Simulation summary

formula; symmetry; case; functional; remark; result
C₂HfNb; P4/mmm, no. 123; neutral missing Nb atom (v_{Nb}), calculated in a cell of 32 atoms; DFT-PBE; -; density of states within about 0.4 eV of the Fermi level 0.261 states/eV per atom
Al₃SiTi₂; Pm, no. 6; -; AM05; doubtful: it includes the strain energy of another functional's geometry; energy of mixing from TiSi2 and TiAl2 in the Cmcm structure 23.32 meV/atom
Na2AgAl3O6; C2/m; -; r2SCAN+D4; -; mean electron mass 0.41 m_e
1T-iron(II) iodide; -; two-dimensional crystal, number of layers: 3; rVV10; -; work function 5.22 eV
Hg₂S₃SeZn₂; P3m1, no. 156; (112̄0) facet, 4.1 Å thin film; DFT-PBE; -; electron affinity 3.98 eV
Li₂NbO₆Ta; Amm2, no. 38; -; MACE-MPA-0 (machine-learned potential); -; lowest optical phonon at the zone centre (negative if imaginary) 60.49 cm⁻¹
CsYHgS3; Cmcm; -; DFT-r2SCAN; -; volume 29.0 Å³/atom
C₂NbSi; P3m1, no. 156; neutral missing Nb atom (v_{Nb}) (site 1 of 2), calculated in a cell of 32 atoms; DFT-PBE; -; density of states within about 0.4 eV of the Fermi level 0.239 states/eV per atom
AsClMg₂; R3̄m, no. 166; -; PBE+D3; -; volume 21.7 Å³/atom
CuPt-ordered AsGa₂P; -; (112̄0) facet, 3.9 Å thin film; HSE06@PBE; -; ionization energy 5.79 eV
NbS₈VW₂; Pmm2, no. 25; neutral missing S atom (Va_{S}) (site 3 of 4), calculated in a cell of 24 atoms; PBE+D3(BJ); doubtful; net spin moment of the cell 2.284 μB
Cr3Si-type trimolybdenum silicide; -; As incorporated on the Si sublattice (As_{Si}), 1/8 substitution; DFT-PBE; -; substitution energy 1.15 eV